{"formula": "bare Pd(111) following chlorine adsorption, 11.4 × 10¹⁴ cm⁻² Cl added", "case": "0.79 nm² cell", "xc": "r2SCAN+rVV10", "remark": "a rebuilt layer, which a real surface needn't reach; from a provisional projection; its electronic state is in doubt; r2SCAN+rVV10's magnetism here may be an artefact", "average ICOHP of the intact Pd–Pd back bonds before surface modification, for a lifted surface Pd that binds 4 added Cl [eV]": -0.96, "average ICOHP of the intact back bonds to Pd after modification, for a lifted surface Pd atom bonded to 4 added Cl [eV]": -0.17}